Calculated properties

[LAK] TaZr5 in P-62m: mean density of states in a window of roughly ±0.2 eV centred on EF = 1.133 states/eV per atom
[GGA-PBEsol] β-plutonium sesquioxide, +3.6% strain along [11-20], no Poisson relaxation (remark: doubtful): mean density of states in a window of roughly ±0.2 eV centred on EF = 1.996 states/eV per atom, spin polarisation near the Fermi level = 100 %, strain energy per atom = 12.36 meV/atom
[MS-PBEl] PtCoTi6 in I4/mmm, +2% biaxial (001) strain at constant perpendicular cell length (remark: doubtful: the average over energy may be far from the value at the Fermi level itself, and can even change the other way): mean density of states in a window of roughly ±0.2 eV centred on EF = 1.264 states/eV per atom
[GGA-PBEsol] Co5PdFe3Mn in Pmm2 (remark: doubtful): mean density of states in a window of roughly ±0.2 eV centred on EF = 1.220 states/eV per atom, spin polarisation near the Fermi level = -31.53 %, modulus of rigidity (Hill average) = 89.48 GPa, isotropic Young's modulus in the Voigt–Reuss–Hill (VRH) scheme = 234.6 GPa, maximum local spin moment = 2.559 Bohr magnetons, Poisson's ratio (Voigt–Reuss–Hill average) = 0.311
[r²SCAN-L] rhodium (Rh) in Fm-3m: mean density of states in a window of roughly ±0.2 eV centred on EF = 1.340 states/eV per atom, average Fermi velocity = 6.006 10⁵ m/s
[vdW-DF-cx] Ni3Hf5 in P4/mmm: mean density of states in a window of roughly ±0.2 eV centred on EF = 0.877 states/eV per atom
[HSE06] Pt7Au2 in P-31m: mean density of states in a window of roughly ±0.2 eV centred on EF = 0.906 states/eV per atom
[WC] Al2CuNiCo in P3m1, at a pressure of 12 GPa: mean density of states in a window of roughly ±0.2 eV centred on EF = 0.528 states/eV per atom
[r²SCAN] In2Ga3As2Bi3 in Imm2, (001) in-plane biaxial strain of +0.75%: mean density of states in a window of roughly ±0.2 eV centred on EF = 0.063 states/eV per atom, strain energy per atom = 0.666 meV/atom, average in-plane stress (σxx + σyy)/2 (tensile > 0) = 0.513 GPa
[WC] Zr4O2SbS in P-6m2, on the lattice of Zr4C2SbS: mean density of states in a window of roughly ±0.2 eV centred on EF = 0.614 states/eV per atom
[TM] RhV5Si2 in P-4m2: mean density of states in a window of roughly ±0.2 eV centred on EF = 0.693 states/eV per atom
[r²SCAN+SOC] ZnPd3Sr2Ge4 in P-4m2, +0.5% [001] uniaxial strain: mean density of states in a window of roughly ±0.2 eV centred on EF = 0.426 states/eV per atom, strain energy per atom = 0.169 meV/atom, uniaxial stress (tension positive) = 0.345 GPa
[optPBE-vdW] La2BaO2 in I4/mmm: mean density of states in a window of roughly ±0.2 eV centred on EF = 1.071 states/eV per atom
[HSE06] In2Au3PdCa2 in P3m1: mean density of states in a window of roughly ±0.2 eV centred on EF = 0.390 states/eV per atom
[PBEsol+SOC] PrScSb in I4/mmm: mean density of states in a window of roughly ±0.2 eV centred on EF = 3.219 states/eV per atom, maximum local spin moment = 2.230 Bohr magnetons, largest magnitude of the atomic orbital moment μL = 1.705 Bohr magnetons
[LAK] Au2CoMg3 in P4/mmm: mean density of states in a window of roughly ±0.2 eV centred on EF = 0.398 states/eV per atom
[mTASK] SnCdS in P3m1: mean density of states in a window of roughly ±0.2 eV centred on EF = 0.279 states/eV per atom, average Fermi velocity = 7.863 10⁵ m/s
[HISS] LiNi8 in I4/mmm: mean density of states in a window of roughly ±0.2 eV centred on EF = 0.218 states/eV per atom, spin polarisation near the Fermi level = -13.27 %, maximum local spin moment = 0.945 Bohr magnetons
[optB88-vdW] InPtTi6 in Pm-3: mean density of states in a window of roughly ±0.2 eV centred on EF = 1.268 states/eV per atom
[HSE06] Ir4V2Ti2ScY in C222: mean density of states in a window of roughly ±0.2 eV centred on EF = 0.502 states/eV per atom
[GGA-PBEsol] Zr2C in P-3m1, on the lattice of Ti2C: mean density of states in a window of roughly ±0.2 eV centred on EF = 0.706 states/eV per atom, average Fermi velocity = 3.981 10⁵ m/s
[HSE06] Al5Ni4Cu in P3m1, at a pressure of 2 GPa: mean density of states in a window of roughly ±0.2 eV centred on EF = 0.329 states/eV per atom
[GGA-PBEsol] Co5Zr in P6/mmm: mean density of states in a window of roughly ±0.2 eV centred on EF = 1.478 states/eV per atom, spin polarisation near the Fermi level = -67.47 %, modulus of rigidity (Hill average) = 79.82 GPa, isotropic Young's modulus in the Voigt–Reuss–Hill (VRH) scheme = 211.9 GPa, maximum local spin moment = 1.466 Bohr magnetons, ΔE relative to F-43m = 21.82 meV/atom
[HSE12s] Al4In2LuY in P4/mmm: mean density of states in a window of roughly ±0.2 eV centred on EF = 0.345 states/eV per atom, modulus of rigidity (Hill average) = 53.53 GPa, isotropic Young's modulus in the Voigt–Reuss–Hill (VRH) scheme = 128.5 GPa, elastic modulus C11 = 141.5 GPa, elastic modulus C12 = 35.46 GPa, elastic modulus C13 = 36.73 GPa
[GGA-PBEsol] Pt7Hf in Fm-3m: mean density of states in a window of roughly ±0.2 eV centred on EF = 1.014 states/eV per atom
[EV93] Ir2NiSe4 in C2/m: mean density of states in a window of roughly ±0.2 eV centred on EF = 0.772 states/eV per atom
[HSE06+D3(BJ)] WV2S4Te2 in P3m1, constrained to the Ta2WS4Te2 lattice: mean density of states in a window of roughly ±0.2 eV centred on EF = 0.197 states/eV per atom, spin polarisation near the Fermi level = 13.39 %, maximum local spin moment = 1.367 Bohr magnetons
[optB88-vdW] IrBaGeO6 in P312: mean density of states in a window of roughly ±0.2 eV centred on EF = 0.682 states/eV per atom, spin polarisation near the Fermi level = 33.96 %, maximum local spin moment = 0.696 Bohr magnetons
[LDA] AlIr2Mn in P4/mmm: mean density of states in a window of roughly ±0.2 eV centred on EF = 0.482 states/eV per atom, average Fermi velocity = 2.898 10⁵ m/s, spin polarisation near the Fermi level = 74.52 %, maximum local spin moment = 3.270 Bohr magnetons
[AM05] Ag6Si in P4/mmm: mean density of states in a window of roughly ±0.2 eV centred on EF = 0.309 states/eV per atom
[GGA-PBEsol] Al4Ru5Nb in P4/mmm: mean density of states in a window of roughly ±0.2 eV centred on EF = 0.624 states/eV per atom
[HSE06] AlAg2Ti in Fm-3m: mean density of states in a window of roughly ±0.2 eV centred on EF = 0.410 states/eV per atom, average Fermi velocity = 5.385 10⁵ m/s, modulus of rigidity (Hill average) = 32.30 GPa, isotropic Young's modulus in the Voigt–Reuss–Hill (VRH) scheme = 89.12 GPa, elastic modulus C11 = 132.2 GPa, elastic modulus C12 = 118.6 GPa